[r2SCAN] CrMn2Pd [Fm-3m] (remark: doubtful: the cell is unstable against strain in DFT): bulk elastic modulus = 111 GPa
[vdW-DF2] Pb3Sn2Se5 [I4/mmm]: cell volume per atom = 32.2 A^3/atom
[PET-MAD-S 1.6+D3(BJ) (machine-learned potential)] Cd₂Al₂Se₃Te₂ [#164]: cell volume per atom = 26.9 A^3/atom
[r2SCANh] ordered In₀.₅Ga₀.₅S₀.₇₅Se₀.₂₅ [#160]: calculated energy gap = 1.76 eV